{"formula": "strontium silver gallium germanide SrAg2GaGe", "sg": "I4mm", "case": "neutral vacant silver site (Va_Ag), 25-atom supercell", "xc": "HSE06 hybrid DFT", "density of states within about 0.4 eV of the Fermi energy [states/eV per atom]": 0.349}
{"formula": "Cd6SSe5", "sg": "Cmmm", "xc": "MS0", "density of states within about 0.4 eV of the Fermi energy [states/eV per atom]": 0.278}
{"formula": "BaSrRhGe", "sg": "R3m", "xc": "r2SCAN+SOC", "density of states within about 0.4 eV of the Fermi energy [states/eV per atom]": 0.892}
{"formula": "Nb9Pd25Ge2", "sg": "Cm", "case": "close pair", "xc": "HSE06 hybrid DFT", "density of states within about 0.4 eV of the Fermi energy [states/eV per atom]": 0.438}
{"formula": "scandium monoselenide", "sg": "P63/mmc", "case": "neutral vacant scandium site (Va_Sc), 32-atom supercell", "xc": "optB88-vdW", "density of states within about 0.4 eV of the Fermi energy [states/eV per atom]": 0.509}
{"formula": "Ir5Mg2B2Ge", "sg": "P4/mbm", "xc": "BEEF-vdW", "density of states within about 0.4 eV of the Fermi energy [states/eV per atom]": 0.169}
{"formula": "AgMnTiS4", "sg": "Imma", "case": "In substituting for Ti, 1 in 4", "xc": "HSE12", "density of states within about 0.4 eV of the Fermi energy [states/eV per atom]": 0.168, "spin polarization near EF [%]": -37.26, "total spin moment ms of the cell [μB]": 0.950, "maximum local spin moment [μB]": 4.042}
{"formula": "SrCo3Ge2", "sg": "P6/mmm", "case": "Ir substituting for Co, 1 in 18", "xc": "TM", "density of states within about 0.4 eV of the Fermi energy [states/eV per atom]": 0.814}
{"formula": "manganese tin selenide MnSnSe4", "case": "neutral vacant selenium site (Va_Se) (next to 1 Mn and 2 Sn) in a sheet, 36-atom supercell", "xc": "DFT-LDA", "density of states within about 0.4 eV of the Fermi energy [states/eV per atom]": 0.333, "spin polarization near EF [%]": -31.61, "maximum local spin moment [μB]": 2.837}
{"formula": "YGa4Al intermetallic", "sg": "Pmma", "case": "nickel on the aluminum site (Ni_Al), 1 out of 4", "xc": "r2SCAN meta-GGA", "density of states within about 0.4 eV of the Fermi energy [states/eV per atom]": 0.372}
{"formula": "Cu3Au-type Cu3Pt", "case": "iron on the platinum site (Fe_Pt), 11.1% Fe substitution", "xc": "HSE06 hybrid DFT", "remark": "doubtful: the run may have ended in a false, metastable or unconverged electronic or spin state", "density of states within about 0.4 eV of the Fermi energy [states/eV per atom]": 0.273, "spin polarization near EF [%]": -14.43, "total spin moment ms of the cell [μB]": 3.296, "maximum local spin moment [μB]": 3.100}
{"formula": "Bi2Pd intermetallic", "sg": "Pa-3", "case": "neutral antisite palladium on the bismuth sublattice (Pd_Bi), 24-atom supercell", "xc": "HSE06 hybrid DFT", "density of states within about 0.4 eV of the Fermi energy [states/eV per atom]": 0.418}
{"formula": "lanthanum cobalt nickel silicide La2Co3NiSi4", "sg": "P-4m2", "case": "neutral vacant cobalt site (Va_Co) (site 1 of 3), 30-atom supercell", "xc": "HSE06 hybrid DFT", "density of states within about 0.4 eV of the Fermi energy [states/eV per atom]": 0.366, "spin polarization near EF [%]": 11.73, "total spin moment ms of the cell [μB]": 12.53, "maximum local spin moment [μB]": 1.709}
{"formula": "titanium tantalum carbide TiTaC", "sg": "R3m", "case": "hafnium on the tantalum site (Hf_Ta) (site 1 of 2), 1 out of 8", "xc": "AM05", "density of states within about 0.4 eV of the Fermi energy [states/eV per atom]": 0.648}
{"formula": "HfZr3NbS10", "sg": "P3m1", "xc": "HSE06+D3(BJ)", "density of states within about 0.4 eV of the Fermi energy [states/eV per atom]": 0.145}
{"formula": "ScNi4Au", "sg": "F-43m", "xc": "r2SCAN+rVV10", "density of states within about 0.4 eV of the Fermi energy [states/eV per atom]": 0.970}